First-principles data

compound & space group & system & theory & computed bandgap [eV] & measured \\
\hline
barium niobium oxide (Ba4Nb2O9) & P63/m & +2.4% biaxial strain parallel to (0001) & optB88-vdW & 3.60 & - \\
alpha-quartz SiO2 & - & +1% [0001] uniaxial strain & DFT (PBEsol) & 5.71 & unstrained SiO2 (quartz, P3121): band gap 9.0 eV (approximate) \\
LaMg3 & Fm-3m & - & PBEsol+SOC & 0.00 & band gap 0 eV (a metal, no gap) \\
phenacite-type Ge3N4 & - & - & HSE06@PBE & 3.86 & - \\
CuO & P42/mmc & - & PBE+D4 & 0.00 & - \\
intermetallic PtNi5 & C2/m & - & DFT (r2SCAN) & 0.00 & - \\
Al2Ga2P2AsSb & Cm & -0.5% biaxial strain parallel to (100) & HSE06@PBE & 1.27 & - \\
Bi2Sb2SeTe2S3 & - & sheet & r²SCAN+rVV10 & 0.61 & - \\